Computed values

Calculations on the (110) face of B1 lead monotelluride (d_slab = 9.1 Å) with r2SCAN yield an ionization energy of 4.9 eV. In experiments on PbTe (Fm-3m), the ionisation energy is 5 eV (photoemission threshold).
With r2SCAN, we obtain for neutral antisite sulfur on the tellurium sublattice (S(Te)) (site 4 of 4) in a sheet of Ga6 S1 Se1 Te4 (60-atom supercell) (remark: doubtful) an ionization energy of 5.6 eV.
Calculations on the (101̄0) face of Ag1 Cs2 I6 La1 (space group P3̄m1, #164) (d_slab = 7.2 Å) with PBEsol+D3 yield an ionization energy of 4.9 eV.
Calculations on the (100) face of nickel(II) selenite (space group Pnma, #62) (d_slab = 5.8 Å) with PBEsol (remark: not the ground state) yield an ionization energy of 6.2 eV.
Calculations on the (11-20) surface of CdAlSbSe (space group R3m) (19.5 Å film) with PBEsol yield an ionization energy of 5.1 eV.
Calculations on the (100) face of Al1 As2 In2 Sb1 (space group I4̄m2, #119) (d_slab = 6.5 Å) with r2SCAN+SOC yield an ionization energy of 4.9 eV.
Calculations on the (100) face of Ag1 Al2 Cu1 Se4 (space group I4̄2m, #121) (d_slab = 5.6 Å) with r2SCAN+D3(BJ) yield an ionization energy of 5.7 eV.
Calculations on the (110) face of Br3 Hg1 Rb1 (space group C2/m, #12) (d_slab = 8.3 Å) with r2SCAN yield an ionization energy of 6.9 eV.
Calculations on the (110) face of Mo1 O4 Zr1 (space group I4₁/amd, #141) (d_slab = 7.0 Å) with PBEsol yield an ionization energy of 3.6 eV.
With PBEsol, we obtain for the (100) face of Ga1 I5 Rb4 (space group I4, #79) (d_slab = 11.2 Å) an ionization energy of 4.9 eV.
With PBEsol+D3(BJ), we obtain for the (11-20) surface of Mg2Cd3S5 (space group R-3m) (7.5 Å film) an ionization energy of 5.1 eV.
Calculations on the (010) face of ordered In₀.₅Al₀.₅Se (space group P1̄, #2) (d_slab = 15.1 Å) with HISS yield an ionization energy of 5.5 eV.